When yttrium incorporated on the hafnium sublattice complexed with boron incorporated on the silicon sublattice (Y(Hf)–B(Si)) in HfSiO4 (hafnium orthosilicate) (I4_1/amd, No. 141) (charge 0, Cs symmetry, local vibrational mode: the highest of 3) is calculated with HSE06 at r2SCAN's lattice (remark: its lab check passed, but had no case like this), the harmonic frequency is 1233 cm-1.

We ran PBEsol at r2SCAN's lattice on nitrogen incorporated on the oxygen sublattice (N(O)) in cubic yttrium(III) oxide (charge +2, C1 symmetry, local vibrational mode: the only one, mainly a stretch of O-N) (remark: its lab check passed, but had no case like this) and found that its harmonic frequency is 1034 cm-1.

We ran r2SCAN+rVV10 on the band of the Mo-O stretch of O bonded to Mo (one mode per cell) at the reacting site after the step O-H* + MoO2Cl2 → O-MoO2Cl* + HCl on hydroxylated monoclinic HfO2(001), with 7.6 bridging OH per nm² (1.1 nm² cell) (remark: such values missed their lab check in r2SCAN+rVV10; the product may have lower forms) and found that its harmonic vibrational frequency is 994 cm-1 and its harmonic frequency with H replaced by D is 994 cm-1.

We ran r2SCAN on the hydrogen interstitial complexed with phosphorus incorporated on the tellurium sublattice (H(i)–P(Te)) in CdTe (cadmium(II) telluride) (charge 0, C3v symmetry, local vibrational mode: the highest of 4, mainly a stretch of P-H) (remark: the structure may be metastable in r2SCAN) and found that its harmonic frequency is 2286 cm-1, its ω_harm (64-site cell, 1 k-point) is 2294 cm-1 and its harmonic vibrational frequency of the deuterated defect (H → D) is 1641 cm-1.

We ran rev-vdW-DF2 on the band of the bend of CH bonded to two C and Hf (the 2nd highest in wavenumber of 6 such; one mode per cell) at the reacting site after the step O-H* + (O)2Hf(C5H5)(NMe2)* → (O)3Hf(C5H5)* + HNMe2 (earlier: HfCp(NMe2)3 binds at O-H and loses NMe2 as HNMe2, then the grafted group loses NMe2 as HNMe2 to another O-H) on a-SiO2 with 4.1 surface OH sites per nm² (lateral cell size 1.5 nm²) (remark: such values missed their lab check in r2SCAN+rVV10; one small patch, and a learned potential made the glass; the product may have lower forms) and found that its harmonic vibrational frequency is 1243 cm-1.

When Si on La's site next to Zr on La's site in hexagonal La2O3 (P-3m1) (charge +2, C1 but nearly Cs symmetry, local vibrational mode: the highest of 4 found about its light atoms, mainly a stretch of O-Si) is calculated with r2SCAN (remark: its lab check passed, but had no case like this), the harmonic frequency is 886 cm-1, the harmonic wavenumber for ²⁸Si → ³⁰Si isotopic substitution at the Si atom of the defect is 872 cm-1 and the ¹⁸O-labelled mode wavenumber in the harmonic approximation (label replacing one ¹⁶O at 1.64 Å from the Si of the defect) is 867 cm-1.

We ran rev-vdW-DF2 on the band of the Si-N stretch of NH2 bonded to Si (mixed with the motion of the slab's own bonds; 6 modes per cell) at the reacting site before the step N-MoF5* + NH3 → N-MoF4(NH2)* + HF (earlier: MoF6 binds at N-H and loses F as HF; one surface proton had also moved) on (0001)-oriented β-Si3N4 with 6.0 NH2 and 6.0 NH surface species per nm² (lateral cell size 1.5 nm²) (remark: such values missed their lab check in r2SCAN+rVV10; less sure, as it couples to atoms that were held) and found that its intensity-weighted mean harmonic frequency is 844 cm-1.

We ran rev-vdW-DF2 on the band of the symmetric Si-C stretch of CH3 bonded to Mo and Si (one mode per cell) at the reacting site before the step Cl* + SiMe3* → SiMe3Cl (earlier: SiMe3Cl dissociates at its bond to Cl) on bare Mo(110) (1.1 nm² cell) (remark: such values missed their lab check in r2SCAN+rVV10) and found that its harmonic vibrational frequency is 574 cm-1.